First-principles data

Task: estimate the the study of doping limits (r²SCAN+rVV10, against HSE06's band edges) result for Sc2TeSe2 (R-3m).
Answer: p-type doping limit relative to the valence band maximum 0.21 eV and n-type pinning energy below the CBM -0.05 eV

Q: What does DFT-r2SCAN give for TcSi2 (I4/mmm)?
A: The heat of formation is -0.4 eV per atom.

Q: What does BEEF-vdW against the same structure relaxed again give for Pd3Ti (I4/mmm) (compare: structure)?
A: The ΔE(BEEF-vdW) vs. the trial's reported lower-lying structure is 36 meV/atom.

Q: What does DFT-r2SCAN give for SmBS3 (Pna21)?
A: The heat of formation is -1.5 eV per atom.

Q: What does r²SCAN+rVV10 give for AlKTeSe (C2/c)?
A: The volume is 31 Å³ per atom.

Q: What does DFT-r2SCAN give for the (110) surface of TiLi2N2 (Ibca)?
A: The specific surface energy is 1.7 J/m².

Task: estimate the r²SCAN+U result for AlFeNa2O4 (I-4).
Answer: volume 13 Å³ per atom

Task: estimate the DFT-PBEsol result for Pt7IrRu8Sc15Si (Cm).
Answer: net spin moment 0.0 μ_B/atom